Simulation summary

| Compound | System | Theory | Remark | Thermodynamic threshold energy at 0 K [eV] |
|---|---|---|---|---|
| gas-phase dissociative ionization e⁻ + HfCp2Cl2 → HfCpCl2 + Cp⁺ + 2 e⁻ | - | r2SCAN-D4//ωB97X-D3(BJ) | not checked against measurements | 11.92 |
| gas-phase dissociative electron attachment e⁻ + Te(OH)(OiPr) → Te(OiPr)⁻ + OH | - | r2SCAN-D4//ωB97X-D3(BJ) | not checked against measurements | 0.97 |
| dissociative (e,2e) reaction of gas-phase PH$_2$(NCO) leading to neutral PH(NCO) and the H⁺ ion | - | ωB97M-V//ωB97X-D3(BJ) | not checked against measurements | 16.69 |
| dissociative (e,2e) reaction of gas-phase MnF$_2$ leading to neutral MnF and the F⁺ ion | - | CCSD(T)//ωB97X-D3(BJ) | not checked against measurements | 22.92 |
| the gas-phase dissociative ionization e⁻ + HMe-amd → CH3NCCH3 + NHMe⁺ (rearranged) + 2 e⁻ | parent molecule: N,N'-dimethylacetamidine | B2GP-PLYP-D3(BJ)//ωB97X-D3(BJ) | this method's mean absolute error is over its lab check's limit | 9.77 |
| gas-phase dissociative ionization e⁻ + GeCl2(NCMe) → GeCl2⁺ + MeCN + 2 e⁻ | NCMe: acetonitrile | ωB97M-V//ωB97X-D3(BJ) | not checked against measurements | 10.61 |
| gas-phase dissociative electron attachment e⁻ + InMe2(OCH2CF3) → InMe2 + OCH2CF3⁻ | - | ωB97M-V//ωB97X-D3(BJ) | not checked against measurements | 1.26 |
| the gas-phase dissociative electron attachment e⁻ + PbH2 → PbH + H⁻ | - | CCSD(T)//ωB97X-D3(BJ) | not checked against measurements | 1.44 |
| the gas-phase dissociative ionization e⁻ + SiOCl(OH) → SiCl(OH)⁺ + O + 2 e⁻ | - | PBE0-D3(BJ)//ωB97X-D3(BJ) | not checked against measurements | 14.68 |
| process e⁻ + SiCl(NCO) → SiCl + NCO⁻ (dissociative attachment, gas phase) | - | ωB97M-V//ωB97X-D3(BJ) | not checked against measurements | 1.29 |
| the gas-phase dissociative electron attachment e⁻ + AsCl2(NEt2) → AsCl2 + NEt2⁻ | - | B2GP-PLYP-D3(BJ)//ωB97X-D3(BJ) | not checked against measurements | 1.92 |
| gas-phase ion-pair formation e⁻ + Zr(MeCp)2(OMe) → Zr(MeCp)2⁺ + OCH3⁻ + e⁻ | - | ωB97M-V//ωB97X-D3(BJ) | not checked against measurements | 8.35 |
| polar dissociation of an isolated RuCl2(CO) molecule to RuCl(CO)⁺ and Cl⁻ by electron impact | - | r2SCAN-D4//ωB97X-D3(BJ) | not checked against measurements | 8.59 |
| gas-phase dissociative ionization e⁻ + PMe2(SMe) → PMe(SMe) + CH3⁺ + 2 e⁻ | - | PBE0-D3(BJ)//ωB97X-D3(BJ) | not checked against measurements | 12.79 |
| gas-phase dissociative electron attachment e⁻ + YCl2(OMe) → YCl(OMe) + Cl⁻ | - | CCSD(T)//ωB97X-D3(BJ) | not checked against measurements | 1.77 |
| gas-phase dissociative ionization e⁻ + GaMe2(CH2Ph) → GaMe2 + CH2Ph⁺ + 2 e⁻ | - | r2SCAN-D4//ωB97X-D3(BJ) | not checked against measurements | 9.84 |
| the gas-phase dissociative ionization e⁻ + MoBr(CO)3 → Mo(CO)3 + Br⁺ + 2 e⁻ | - | B2GP-PLYP-D3(BJ)//ωB97X-D3(BJ) | not checked against measurements | 14.66 |
| the gas-phase ion-pair formation e⁻ + SnCl2(OMe) → SnCl(OMe)⁺ + Cl⁻ + e⁻ | - | B2GP-PLYP-D3(BJ)//ωB97X-D3(BJ) | not checked against measurements | 7.58 |
| the gas-phase ion-pair formation e⁻ + RuH2Cl2 → RuHCl2⁺ + H⁻ + e⁻ | - | r2SCAN-D4//ωB97X-D3(BJ) | not checked against measurements | 11.31 |
| the gas-phase dissociative electron attachment e⁻ + MoO2Cl2(OMe2) → MoO2Cl(OMe2) + Cl⁻ | - | B2GP-PLYP-D3(BJ)//ωB97X-D3(BJ) | not checked against measurements | 0.22 |
| gas-phase dissociative electron attachment e⁻ + BMe2(NH3) → BMe2⁻ + NH3 | - | CCSD(T)//ωB97X-D3(BJ) | not checked against measurements | 0.66 |
| gas-phase dissociative ionization e⁻ + Te2 → Te⁺ + Te + 2 e⁻ | parent molecule: ditellurium | r2SCAN-D4//ωB97X-D3(BJ) | not checked against measurements | 11.63 |
| dissociation of an isolated RuI$_2$(CO)$_2$ molecule into RuI(CO)$_2$ and I⁻ upon capture of a free electron | - | PBE0-D3(BJ)//ωB97X-D3(BJ) | not checked against measurements | -0.84 |
| electron-attachment-induced fragmentation of vapor-phase SnF(OH)$_3$ into Sn(OH)$_3$⁻ and neutral F | - | ωB97M-V//ωB97X-D3(BJ) | not checked against measurements | 1.79 |